{"formula": "non-crystalline InGaZnO₄ formed by cooling at 270 kelvin per picosecond", "case": "H atom (neighbours Ga at 1.64 Å (which has 3 O), Zn at 1.77 Å (3 O); nearest O at 2.69 and 2.74 Å) at an O vacancy holding two H (charge +2; as one H on metal and a hydroxyl; the missing O was bonded to 2 Ga and 1 Zn; nearest metals Ga at 1.8 Å, Zn at 1.9 Å, Ga at 2.4 Å, In at 2.8 Å and Zn at 3.6 Å)", "xc": "LAK on r2SCAN geometries", "remark": "such values missed their lab check, which had only other elements; a learned potential made the glass; includes a lasting rearrangement of the glass", "C_Q(²H) [MHz]": 0.074, "quadrupolar asymmetry": 0.32}